At the r2SCAN level, WO₃ (P4/nmm) shows an enthalpy of formation of -2.3 eV/atom. In the lab, WO3 (P21/c) shows a formation enthalpy of -200.84 kcal/mol, or -2.1773 eV/atom (298 K).
At the PBE level, a (010)-oriented slab of NbWMo (~9 Å thick, indexed on the ordered crystal's axes, outermost Mo replaced by Co) shows an electronic DOS in a window of about ±0.2 eV centered on the Fermi energy of 1.044 states/eV per atom, a spin polarisation in the vicinity of the Fermi level of -1.55 % and a largest atomic spin magnetic moment of 0.899 Bohr magnetons.
At the PBEsol level, a neutral Sb-site vacancy in CuPt-ordered Ga₂AsSb (R3m) (periodic cell with 28 atoms) (remark: doubtful) shows an electronic DOS in a window of about ±0.4 eV centered on the Fermi energy of 0.139 states/eV per atom.
At the revPBE level, O-site P in infinite-layer SrFeO₂ (25% P substitution) shows an electronic DOS in a window of about ±0.4 eV centered on the Fermi energy of 0.495 states/eV per atom, a spin polarisation in the vicinity of the Fermi level of -31.32 %, a net spin magnetic moment per cell of 5.776 Bohr magnetons and a largest atomic spin magnetic moment of 2.568 Bohr magnetons.
At the LDA level, the (110) surface of NaBS₂ (P2₁/c) (slab thickness = 8.5 Å) shows an electron affinity of 3.2 eV.
At the r²SCAN+D3(BJ) level, the (001) surface of Ag₂CO₃ (P2₁/m) (slab thickness = 9.8 Å) shows a calculated minimum direct energy gap of 1.630 eV.
According to LDA, a neutral Ni vacancy (4-fold site) in Ni2P (P31m) (27-atom cell, P-rich) (remark: doubtful: it includes the strain energy of another functional's geometry) has a defect formation energy of 0.6 eV.
At the r2SCAN level, a neutral O-site vacancy (site 6 of 7) in Mg₂Zn₅O₇ (R3m) (periodic cell with 42 atoms) shows an average nearest-neighbor outward relaxation at the defect site of -0.131 Å and a maximum displacement of a host atom from its unrelaxed position of 0.177 Å.
At the r2SCAN level, Al₃Ga₅Te₂Se₂S₄ (P1) (remark: doubtful: it includes the strain energy of another functional's geometry) shows an enthalpy of formation of -0.7 eV/atom.
According to PBEsol, the (001) surface of fcc Ni (slab thickness = 21.1 Å) has a calculated band-gap energy of 0.0 eV. Experiment gives bulk Ni (Fm-3m) a band gap of 0 eV (a metal, no gap).
According to PET-OMat-S (machine-learned potential), Li₂CaAg₃ (P3̄m1) has a bulk modulus of 37 GPa.
According to PET-OMat-S (machine-learned potential), PdAuSn8 (C222) has an enthalpy of formation of -0.2 eV/atom.
According to PBEsol, O-site N (next to 2 Ti) in tetragonal PbTiO₃ (P4mm) (substitution level 1/18) (remark: doubtful: the moment doesn't fit the electron count, so bands are partly filled on this k-mesh) has a net spin magnetic moment per cell of 0.577 Bohr magnetons and a largest atomic spin magnetic moment of 0.118 Bohr magnetons.
According to HSE06@PBE, InGaSe₂ (P6₃mc) has a calculated band-gap energy of 1.1 eV.
At the PET-OMat-S (machine-learned potential) level, Sn-site vanadium (site 3 of 3) in Sn₃Ge₂SiN₈ (Pm) (substitution level 1/9) shows a substitution energy of -2.1 eV.
At the LDA level, a (010)-oriented slab of TaW (parent-cubic {110} orientation, thickness of about 12 Å, with replacement of the outermost tantalum by molybdenum) shows an electronic DOS in a window of about ±0.2 eV centered on the Fermi energy of 0.693 states/eV per atom.